DFT results

PW91 run on B1 ScN(001), 6.8 Å thick finished: ionization energy = 3.26 eV